{"compound": "F7H11Mn4O10", "space_group": "P-1", "method": "r²SCAN+rVV10", "magnetic moment [Bohr magnetons per atom]": 0.00}
{"compound": "C4NTi4W", "space_group": "R-3m", "method": "r2SCAN", "magnetic moment [Bohr magnetons per atom]": 0.00}
{"compound": "Bi3Cu7Sn6", "space_group": "R-3m", "method": "r2SCAN", "magnetic moment [Bohr magnetons per atom]": 0.00}
{"compound": "Li14N14UZr6", "space_group": "P-3", "method": "r2SCAN", "remark": "the magnetic order is undecided", "magnetic moment [Bohr magnetons per atom]": 0.00}
{"compound": "Hf3TiPoTe", "space_group": "P4mm", "method": "r²SCAN+D4", "remark": "the magnetic order is undecided", "magnetic moment [Bohr magnetons per atom]": 0.00}
{"compound": "Mg2TiB4F", "space_group": "R-3m", "method": "r2SCAN", "magnetic moment [Bohr magnetons per atom]": 0.00}
{"compound": "Ag2CsSSe3V", "space_group": "P1", "method": "r2SCAN", "magnetic moment [Bohr magnetons per atom]": 0.00}
{"compound": "Al2O8PbSi2", "space_group": "P-3", "method": "r2SCAN", "magnetic moment [Bohr magnetons per atom]": 0.00}